First-principles data

Calculations on a Ga atom (bonded to 4 O at 1.81 to 1.90 Å) (the higher in coupling of 2 such) in amorphous oxide with a metal composition of In:Ga:Zn = 1:4:1 (defect-free quenched configuration #5) with LAK on r2SCAN geometries (remark: such values missed their lab check; a learned potential made the glass) yield a quadrupole interaction constant C_Q of the ⁷¹Ga nucleus of 17.2 MHz.
Calculations on a cobalt atom occupying a titanium lattice site in antiferrodistortive STO (μ_tot(q = -1) = 4 μB, μ_tot(q = -2) = 3 μB) with HISS (remark: depends on the cell's size; may include a distortion of the host itself; this method missed its lab check) yield a (−1/−2) charge transition level above the VBM of 1.95 eV and a (−1/−2) charge transition level below the CBM of 2.11 eV.